Simulation summary

α-quartz silica, (C_Si–Ga_Si) defect complex, net charge -1 e; r²SCAN; Bader charge of O (one atom 2.9 Å from the defect's centre): -1.50 e; Bader charge of Si (one atom 3.2 Å from the defect's centre): 3.26 e; Bader charge of O (one atom 3.3 Å from the defect's centre): -1.63 e; Bader charge of Si (one atom 3.5 Å from the defect's centre): 3.25 e; Bader charge of Si (one atom 3.6 Å from the defect's centre): 3.25 e; Bader charge of Si (one atom 3.8 Å from the defect's centre): 3.25 e
bare alpha-Al₂O₃ (0001), surface O atom (bonded to 5 Al; 2.1 Å below the adsorbate-free surface's top heavy atom) beside reacted SiH2Cl2 (split into SiH2 (on O) and 2 × Cl (on Al)), surface coverage 0.73 nm⁻²; r2SCAN on r2SCAN+rVV10 geometries (remark: other products may be lower); Bader charge of O (ground state): -1.70 e; Bader charge of O (with the core hole, counting its charge): -0.99 e
wurtzite ZnO (P63mc), Mg on Zn's site next to Mg on Zn's site, charge 0, atom: O with 2 Mg at 1.96 Å and 2 Zn at 1.97 Å, 2.0 Å from the defect; r²SCAN; Bader charge of O (ground state): -1.44 e; change in the Bader charge of O (from the perfect crystal): -0.17 e
IGZO (No. 10), Gaᵢ defect, row-type Ga/Zn order, net charge +1, at the In position surrounded by 6 O between 2.15 and 2.21 Å away; r²SCAN (remark: metastable, as the same atoms form a lower defect); Bader charge of O (one atom 3.1 Å from the defect's centre): -1.33 e; Bader charge of O (one atom 3.3 Å from the defect's centre): -1.32 e; Bader charge of Zn (one atom 3.8 Å from the defect's centre): 1.32 e; Bader charge of Ga (mean over 2 atoms 3.8 Å from the defect's centre): 1.91 e; Bader charge of Zn (one atom 3.9 Å from the defect's centre): 1.31 e; Bader charge of Ga (mean over 2 atoms 3.9 Å from the defect's centre): 1.91 e